DFT results

At the harmonic transition-state theory on RPBE//rev-vdW-DF2 level, the reaction CH3C(C)CHC(CH3)CH2O* + O* → CH3C(C)CHC(CH3)CHO* + OH* on Ru(0001) shows a log10 of the forward rate constant in s⁻¹ at 200 °C, per site at unit coverages of -4.5, a log10 of the forward rate constant in s⁻¹ at 300 °C, per site at unit coverages of -1.4, a log10 of the forward rate constant in s⁻¹ at 400 °C, per site at unit coverages of 0.9 and a log10(k_rev/s⁻¹) at 300 °C, per site at unit coverages of 0.7.